compound  symmetry  system  method  remark  result
ZrHfO₄  Pc  complex of a Ta-for-Hf substitution and interstitial H (Ta(Hf)–Hᵢ), 0 charge state, polar o-phase, Hf and Zr ordered on alternate (001) planes  DFT (r2SCAN)  -  net Bader charge of one zirconium atom located 3.1 Å from the centre of the defect 2.67 e; average Bader charge of 2 O atoms 3.3 Å from the defect center -1.34 e; net Bader charge of one oxygen atom located 3.5 Å from the centre of the defect -1.32 e; net Bader charge of one hafnium atom located 3.7 Å from the centre of the defect 2.65 e; net Bader charge of one hafnium atom located 5.4 Å from the centre of the defect 2.67 e
one Zr atom on free-standing monolayer h-BN with a Stone-Wales defect  -  where it lands from above  r2SCAN+rVV10  the atom heals the defect  Bader charge on the Zr atom 0.92 e; site-projected moment of Zr (Hirshfeld scheme) 1.70 μB; net spin moment 2 μB; shortest Zr-N distance 2.31 Å; shortest Zr-B distance 2.32 Å
Zr adatom on free-standing 1L 1H-TaS₂ with one top-face S atom exchanged for O  -  adsorbed from above  rev-vdW-DF2  -  Bader charge on the Zr atom 1.64 e; site-projected moment of Zr (Hirshfeld scheme) 0.00 μB; net spin moment 0.0 μB; shortest Zr-O distance 1.99 Å; shortest Zr-S distance 2.39 Å; shortest Zr-Ta distance 2.92 Å
zircon (ZrSiO₄)  -  complex of a P-for-Si substitution and an O monovacancy (P(Si)–V(O)), in the q = -3 charge state  DFT (r2SCAN)  -  net Bader charge of one zirconium atom located 3.9 Å from the centre of the defect 2.68 e; net Bader charge of one zirconium atom located 4.0 Å from the centre of the defect 2.67 e; net Bader charge of one oxygen atom located 4.2 Å from the centre of the defect -1.50 e